Simulation summary

crystal; symmetry; functional; result
tetragonal Ta3W5ReRu; P4mm, #99; r2SCAN; "solar absorptance of a flat surface 38 %; −ε′/ε″ (633 nm) 0.09; reflectance R at λ = 633 nm 58 %; luminous transmittance in daylight (10 nm film) 20 %; reflectance contrast between polarisations at 633 nm 1 points; ⟨ε2^inter⟩ (λ = 800–2500 nm) 57.7"
defect pyrochlore CsW2O6; -; r2SCAN; "solar absorptance of a flat surface 81 %; −ε′/ε″ (633 nm) 0.00; reflectance R at λ = 633 nm 8 %; luminous transmittance in daylight (10 nm film) 95 %; reflectance contrast between polarisations at 633 nm 0 points; intermediate principal plasma energy normalized to the largest 1"
tetragonal Mo2Si3; I4/mmm, #139; r2SCAN+rVV10; "solar absorptance of a flat surface 44 %; −ε′/ε″ (1550 nm) 0.66; reflectance R at λ = 1550 nm 79 %; reflectance contrast between polarisations at 1550 nm 7 points"
orthorhombic LuSi2; Cmcm, #63; r2SCAN; "solar absorptance of a flat surface 41 %; −ε′/ε″ (633 nm) 0.08; reflectance R at λ = 633 nm 53 %; reflectance contrast between polarisations at 633 nm 7 points; intermediate principal plasma energy normalized to the largest 0.94"
hexagonal Mg2AgZn3; P6_3/mmc, #194; r2SCAN; "solar absorptance of a flat surface 22 %; −ε′/ε″ (250 nm) 2.25; reflectance R at λ = 250 nm 74 %; luminous transmittance in daylight (10 nm film) 17 %"
hexagonal Sr2IrSiC6; P-6m2, #187; r2SCAN; "solar absorptance of a flat surface 45 %; −ε′/ε″ (633 nm) 1.58; reflectance R at λ = 633 nm 67 %; luminous transmittance in daylight (10 nm film) 64 %; reflectance contrast between polarisations at 633 nm 60 points"
orthorhombic Pt2Al; Pnma, #62; r2SCAN+rVV10; "solar absorptance of a flat surface 40 %; −ε′/ε″ (633 nm) 0.17; reflectance R at λ = 633 nm 60 %; luminous transmittance in daylight (10 nm film) 23 %; reflectance contrast between polarisations at 633 nm 14 points; ⟨ε2^inter⟩ (λ = 800–2500 nm) 38.5"
trigonal TiReMn; P-3m1, #164; r2SCAN; "solar absorptance of a flat surface 38 %; −ε′/ε″ (633 nm) 0.00; reflectance R at λ = 633 nm 65 %; luminous transmittance in daylight (10 nm film) 11 %; reflectance contrast between polarisations at 633 nm 3 points; ⟨ε2^inter⟩ (λ = 800–2500 nm) 33.9"
tetragonal LiTcSn4; I4/mcm, #140; r2SCAN+rVV10; "solar absorptance of a flat surface 49 %; −ε′/ε″ (633 nm) 0.00; reflectance R at λ = 633 nm 44 %; luminous transmittance in daylight (10 nm film) 22 %; reflectance contrast between polarisations at 633 nm 6 points"
PbNbS2; P63/mmc; r2SCAN; "solar absorptance of a flat surface 52 %; −ε′/ε″ (633 nm) 0.00; reflectance R at λ = 633 nm 37 %"
ScAu2In; Fm-3m; r2SCAN; "solar absorptance of a flat surface 35 %; −ε′/ε″ (633 nm) 0.66; reflectance R at λ = 633 nm 65 %; luminous transmittance in daylight (10 nm film) 32 %; reflectance contrast between polarisations at 633 nm 0 points; intermediate principal plasma energy normalized to the largest 1"
trigonal HfZrSiCl2; P3m1, #156; r2SCAN+rVV10; "solar absorptance of a flat surface 54 %; −ε′/ε″ (633 nm) 0.00; reflectance R at λ = 633 nm 34 %"
orthorhombic MgAuIn; Pnma, #62; r2SCAN; "solar absorptance of a flat surface 28 %; −ε′/ε″ (633 nm) 0.29; reflectance R at λ = 633 nm 63 %; luminous transmittance in daylight (10 nm film) 16 %; reflectance contrast between polarisations at 633 nm 3 points"
beta-MgAgSb; P4/nmm; r2SCAN; "solar absorptance of a flat surface 55 %; −ε′/ε″ (633 nm) 0.00; reflectance R at λ = 633 nm 49 %; luminous transmittance in daylight (10 nm film) 21 %; reflectance contrast between polarisations at 633 nm 16 points; ⟨ε2^inter⟩ (λ = 800–2500 nm) 4.5"
cubic ordered Cs0.5Rb0.5Sn2; F-43m, #216; r2SCAN; "solar absorptance of a flat surface 18 %; −ε′/ε″ (555 nm) 2.15; reflectance R at λ = 555 nm 78 %; luminous transmittance in daylight (10 nm film) 51 %; reflectance contrast between polarisations at 555 nm 0 points; intermediate principal plasma energy normalized to the largest 1"
tetragonal CsRh2P2; I4/mmm, #139; r2SCAN; "solar absorptance of a flat surface 63 %; −ε′/ε″ (633 nm) 0.00; reflectance R at λ = 633 nm 30 %"
SrCuGa; P63/mmc; r2SCAN; "solar absorptance of a flat surface 30 %; −ε′/ε″ (633 nm) 1.84; reflectance R at λ = 633 nm 69 %; VLT of a 10 nm film 55 %"
cubic Lu3CSb; Pm-3m, #221; r2SCAN; "solar absorptance of a flat surface 50 %; −ε′/ε″ (633 nm) 0.24; reflectance R at λ = 633 nm 47 %; reflectance contrast between polarisations at 633 nm 0 points; intermediate principal plasma energy normalized to the largest 1"
PtBi2; Fm-3m; r2SCAN+rVV10; solar absorptance of a flat surface 35 %
hexagonal CaPdIn; P-62m, #189; r2SCAN; "solar absorptance of a flat surface 33 %; −ε′/ε″ (555 nm) 1.07; reflectance R at λ = 555 nm 73 %; luminous transmittance in daylight (10 nm film) 43 %; reflectance contrast between polarisations at 555 nm 16 points"
orthorhombic AcNiSn3; Cmmm, #65; r2SCAN; "solar absorptance of a flat surface 45 %; −ε′/ε″ (633 nm) 0.00; reflectance R at λ = 633 nm 54 %; luminous transmittance in daylight (10 nm film) 26 %; reflectance contrast between polarisations at 633 nm 3 points; ⟨ε2^inter⟩ (λ = 800–2500 nm) 30.1"
cubic Y2PtCu; Fm-3m, #225; r2SCAN; "solar absorptance of a flat surface 38 %; −ε′/ε″ (633 nm) 0.90; reflectance R at λ = 633 nm 55 %; luminous transmittance in daylight (10 nm film) 59 %"
K3Au5Cd2; Cmmm; r2SCAN; "solar absorptance of a flat surface 45 %; −ε′/ε″ (555 nm) 0.04; reflectance R at λ = 555 nm 41 %; luminous transmittance in daylight (10 nm film) 36 %; reflectance contrast between polarisations at 555 nm 19 points"
Th2SbN2; I4/mmm; r2SCAN+rVV10; "solar absorptance of a flat surface 61 %; −ε′/ε″ (633 nm) 0.00; reflectance R at λ = 633 nm 16 %"